First-principles data

PBE gives ordered Ta0.5Nb0.5PO5 [P4mm] a static dielectric constant κ of 12.
PBEsol predicts that rock-salt RbF [Fm-3m] has a static dielectric constant κ of 7. When RbF (Fm-3m) is measured, the static permittivity is 6.5 (table mostly at 300 K).
LDA predicts that In3AlGa2N6 [P31m] (remark: doubtful) has a static dielectric constant κ of 12.
PBEsol predicts that BaSrTiSnO6 [I-4] has a static dielectric constant κ of 45.
PBE gives Li7AgAuN3 [R3m] (remark: doubtful) a static dielectric constant κ of 15.
PBEsol predicts that ordered Mg0.5Cd0.5GeP2 [I-4] has a static dielectric constant κ of 13.
r2SCAN gives In2GaAl3N6 [P31m] a static dielectric constant κ of 10.
PBE gives In5GaP6 [P31m] (remark: doubtful) a static dielectric constant κ of 15.
PBE gives SrHBr [P4/nmm] a static dielectric constant κ of 10.
PBEsol gives Al3InS6 [R3] a static dielectric constant κ of 17.
PBEsol predicts that ordered Mg0.75Zn0.25S [Cmmm] has a static dielectric constant κ of 22.
PBEsol gives Al6SbAs5 [P31m] a static dielectric constant κ of 12.
PBE+D3(BJ) predicts that Sn3ZnO4 [Amm2] has a static dielectric constant κ of 16.
PBEsol predicts that Na2MoO4 [Fd-3m] has a static dielectric constant κ of 6. Experiment gives Na2MoO4 (Fd-3m) a static permittivity of 4.1 (ceramic, microwave, 13.394 GHz).
PBEsol gives BaSrGaVO6 [F-43m] a static dielectric constant κ of 68.
PBEsol predicts that AlGa2B3N6 [Cm] has a static dielectric constant κ of 11.
LDA predicts that ordered SrZr0.5Ti0.5O3 [Fm-3m] has a static dielectric constant κ of 323.
PBE gives ScInAlN3 [P3m1] a static dielectric constant κ of 37.
LDA gives ordered Sc0.5In0.5N [C2/m] a static dielectric constant κ of 41.
LDA predicts that Li2ZrMoO6 [R-3] has a static dielectric constant κ of 132.
PBEsol predicts that Zn4TeSe2S [P-42m] (remark: doubtful) has a static dielectric constant κ of 11.
PBEsol predicts that RuAsP [Pmn21] (remark: doubtful) has a static dielectric constant κ of 34.
PBEsol gives ordered GeZr0.5Ti0.5O4 [I-4] a static dielectric constant κ of 26.
PBEsol gives ordered LiBa0.5Sr0.5F3 [P4/mmm] a static dielectric constant κ of 22.